First-principles data

At the r2SCAN+U level, MnH2CPO6 (space group C2/m) shows a mass-specific isochoric heat capacity at 298 K of 0.785 kJ/(kg K).

At the r2SCAN level, monocalcium gallate (CaGa2O4) (space group #14) shows a mass-specific isochoric heat capacity at 298 K of 0.544 kJ/(kg K).

At the r2SCAN+rVV10 level, KBiGeS4 (space group P21/c) shows a mass-specific isochoric heat capacity at 298 K of 0.357 kJ/(kg K).

According to r2SCAN+U, Mg2MnO6W (space group #146) has a mass-specific isochoric heat capacity at 298 K of 0.488 kJ/(kg K).

According to r2SCAN, sodium yttrium sulfide (NaYS2) (space group #166) has a mass-specific isochoric heat capacity at 298 K of 0.526 kJ/(kg K).

At the r2SCAN level, FePS (space group #14) shows a mass-specific isochoric heat capacity at 298 K of 0.503 kJ/(kg K).

According to r2SCAN, AlIn2N3 (space group #36) has a mass-specific isochoric heat capacity at 298 K of 0.361 kJ/(kg K).

According to r2SCAN, ClF3Sn2 (space group #198) has a mass-specific isochoric heat capacity at 298 K of 0.416 kJ/(kg K).

At the r2SCAN level, CrN3Sr2 (space group #2) shows a mass-specific isochoric heat capacity at 298 K of 0.432 kJ/(kg K).

According to r2SCAN, AlB6O18ScSr6 (space group #148) has a mass-specific isochoric heat capacity at 298 K of 0.558 kJ/(kg K).

At the r2SCAN+U level, CaFeGaO4 (space group #63) shows a mass-specific isochoric heat capacity at 298 K of 0.583 kJ/(kg K).

At the r2SCAN+rVV10 level, MgSe4SnZn (space group #82) shows a mass-specific isochoric heat capacity at 298 K of 0.314 kJ/(kg K).

At the r2SCAN level, rubidium silicofluoride (Rb2SiF6) (space group #225) shows a mass-specific isochoric heat capacity at 298 K of 0.572 kJ/(kg K).

According to r2SCAN, Li8CeO6 (space group R-3) has a mass-specific isochoric heat capacity at 298 K of 0.959 kJ/(kg K).

At the r2SCAN+U level, BaCe2O4 (space group #62) shows a mass-specific isochoric heat capacity at 298 K of 0.322 kJ/(kg K).

At the r2SCAN level, aluminum(III) oxide (Al2O3) (space group #12) shows a mass-specific isochoric heat capacity at 298 K of 0.779 kJ/(kg K).